Computed values

Formula; System; Theory; Remark; Result
Al_Mo point defect in suspended monolayer 2H-MoSe₂; -; HSE06 hybrid DFT; a charge is only barely stable; "preferred charge state when the Fermi level lies at the middle of the band gap 0.00 e; most positive thermodynamically stable charge 0.00 e; lowest thermodynamically stable charge state -2 e"
threefold-coordinated Si atom bonded to two O and one Si near the interface of SiO₂ on Si₀.₇₅Ge₀.₂₅(110) strained to the in-plane lattice constant of Si; 1.4 Å into the amorphous SiO2 from interface 1, total charge 0, reaction: Si-H → bare Si + H on a nearby anion; HSE06 hybrid DFT; "one path at one site in one model; this method missed its lab check"; "E_a,fwd 3.43 eV; E_TS − E_FS 0.95 eV; reaction energy 2.48 eV"